Calculated properties

Task: estimate the DFT-r2SCAN result for cleavage on the (10-14) plane of SiC (P63mc) (4H polytype, cut between atomic planes 0.16 Å apart, with Si outermost on one side and C on the other) (remark: on a k-mesh that may miss the band edges).
Answer: computed energy gap Eg with the separation across the cleavage plane rigidly increased by 1.05 Å 0.00 eV, computed energy gap Eg with the separation across the cleavage plane rigidly increased by 1.4 Å 0.00 eV, computed energy gap Eg with the separation across the cleavage plane rigidly increased by 1.9 Å 0.02 eV, computed energy gap Eg with the separation across the cleavage plane rigidly increased by 2.6 Å 0.00 eV and computed energy gap Eg with the separation across the cleavage plane rigidly increased by 3.6 Å 0.00 eV

Task: estimate the HSE06 on r2SCAN geometries result for zinc monoxide (#186) (wurtzite, uniaxial compression along [0001], all other stress components relaxed) (remark: on a coarse k-mesh that may miss the band edges).
Answer: Eg at σ_max(r2SCAN) 2.65 eV